When a V_Nb× center in BaSnNb2O8 (space group P-1) (36 atoms/cell) is calculated with BLYP, the net μ_spin per cell is 1 μB and the largest local spin magnetic moment μ_spin is 0.376 μB.
We ran PBEsol on IrRh2Co4(100) surface (space group C2/m) (12.7 Å thick film) and found that its DOS within ~0.2 eV of E_F is 1.467 states/eV per atom, its spin polarization P close to the Fermi level is -24.33 % and its largest local spin magnetic moment μ_spin is 1.871 μB.